Calculations on an O atom (bonded to 1 In and 2 Ga; 3.49 Å from the defect) at an O vacancy holding one H (charge +1; as H on metal; the missing O was bonded to 1 In, 1 Ga and 1 Zn; nearest metals Ga at 1.8 Å, In at 2.1 Å, Zn at 2.3 Å, Ga at 3.1 Å and In at 3.7 Å) in a-InGaZnO (In:Ga:Zn = 3:2:1) with r2SCAN meta-GGA (remark: not checked against measurements; a learned potential made the glass; without the cell's charged background, about 0.2 eV higher per unit of positive charge; with the core hole its sign may differ) yield an initial-state O 1s core-level shift (CLS) from the mean O binding energy in the defect-free film of -0.09 eV and an O 1s BE shift (initial state only, same atom, defective minus pristine) of 0.00 eV.